First-principles data

compound & space group & case & theory & remark & specific surface energy [J/m^2] \\
\hline
RuB(10-10) & P6$_{3}$/mmc & 12.3 Å film & SG4 & doubtful: it includes the strain energy of another functional's geometry & 2.5 \\
Sr$_{2}$Sc$_{2}$Bi$_{2}$S(100) & I4/mmm & 7.3 Å film & r2SCAN meta-GGA & - & 0.6 \\
IrB$_{2}$(100) & Pmmn & 7.8 Å film & r2SCAN meta-GGA & - & 1.9 \\
CaNi$_{2}$O$_{5}$(100) & Pmmn & 7.2 Å film & vdW-DF2 & doubtful: it includes the strain energy of another functional's geometry & 0.6 \\
AgCuGeSe$_{3}$(010) & Cc & 12.1 Å film & r2SCAN+D3(BJ) & doubtful: it includes the strain energy of another functional's geometry & 0.5 \\
Ca2PbSnO6 & P21/c & (010) surface, 8.7 Å film & SevenNet-0+D3(BJ) (machine-learned potential) & - & 1.3 \\
HfZrCoNi(110) & Amm2 & 5.0 Å film & vdW-DF2 & doubtful: it includes the strain energy of another functional's geometry & 1.6 \\
LaCuRhGe$_{2}$(100) & I-4m2 & 8.4 Å film & r2SCAN meta-GGA & - & 1.2 \\
ZnIn$_{8}$(101) & I4/mmm & 8.2 Å film & DFT-LDA & doubtful: it includes the strain energy of another functional's geometry & 0.5 \\
Mo2C & Pbcn & (110) surface, 3.7 Å film & SevenNet-l3i5 (machine-learned potential) & - & 2.8 \\
Sr$_{3}$PdSn$_{3}$Bi$_{2}$(10-10) & P-62m & 21.2 Å film & BEEF-vdW & doubtful: it includes the strain energy of another functional's geometry & 0.4 \\
ScZrIrAg & F-43m & (110) surface, 4.7 Å film & HSE06 hybrid DFT & doubtful: it includes the strain energy of another functional's geometry & 1.3 \\
BaPd$_{2}$GaSb(100) & P4/nmm & 6.9 Å film & HSE06 hybrid DFT & doubtful: it includes the strain energy of another functional's geometry & 0.8 \\
BaCdOPo(11-20) & P6$_{3}$mc & 11.1 Å film & r2SCAN meta-GGA & - & 0.3 \\
TiV$_{5}$(100) & Cmmm & 6.5 Å film & PET-OMat-S (machine-learned potential) & - & 2.1 \\
Ca3Zn & Pnma & (100) surface, 7.9 Å film & DFT-LDA & doubtful: it includes the strain energy of another functional's geometry & 0.7 \\
Pt$_{2}$CuGa(100) & I4/mmm & 4.0 Å film & HISS+SOC & doubtful: it includes the strain energy of another functional's geometry & 1.8 \\
MgBe$_{2}$Te$_{3}$(010) & Cc & 18.9 Å film & HSE06 hybrid DFT & - & 0.4 \\
CrCo5Al4 & P4/mmm & (110) surface, 8.0 Å film & MACE-MPA-0 (machine-learned potential) & - & 2.0 \\
Rh$_{2}$ZnIn$_{5}$(001) & P4$_{2}$/m & 3.6 Å film & r2SCAN+rVV10 & - & 1.4 \\
Al$_{6}$PAs$_{5}$(010) & Cm & 12.0 Å film & DFT-LDA & doubtful: it includes the strain energy of another functional's geometry & 0.9 \\
La6GaSb2 & P-62m & (10-10) surface, 14.7 Å film & HISS & doubtful: it includes the strain energy of another functional's geometry & 0.7 \\
ScTeSe & Cmcm & (010) surface, 7.2 Å film & r2SCAN meta-GGA & - & 0.7 \\
MgIr$_{2}$O$_{6}$(001) & P4$_{2}$/mnm & 18.5 Å film & vdW-DF3-opt1 & doubtful: it includes the strain energy of another functional's geometry & 2.7 \\
Hf3P & I-4 & (110) surface, 15.0 Å film & optB88-vdW & doubtful: it includes the strain energy of another functional's geometry & 2.0 \\
Mn$_{4}$AuC$_{2}$As(11-20) & P-6m2 & 7.4 Å film & HSE12s & doubtful: it includes the strain energy of another functional's geometry & 0.7 \\
Cs4TlCl5 & I4 & (110) surface, 7.6 Å film & r2SCAN meta-GGA & - & 0.2 \\
CoCu4Al5 & C2/m & (010) surface, 4.0 Å film & HSE06 hybrid DFT & doubtful: it includes the strain energy of another functional's geometry & 1.3 \\
HfS2 & Fd-3m & (001) surface, 5.1 Å film & r2SCAN meta-GGA & - & 0.6 \\
perovskite LuGaO3 & Pnma & (001) surface, 10.3 Å film & r2SCAN meta-GGA & - & 1.7 \\
Co$_{2}$Cu$_{5}$(100) & C2/m & 12.3 Å film & HSE06 hybrid DFT & doubtful: it includes the strain energy of another functional's geometry & 1.4 \\
CrRh$_{2}$(010) & Cmcm & 13.7 Å film & DFT-LDA & - & 3.4 \\